Computed values

According to r²SCAN, Ba2FeO4 [C2/m] has a crystal density of 5.45 g cm⁻³ and a cohesive energy of the solid of 5.28 eV atom⁻¹.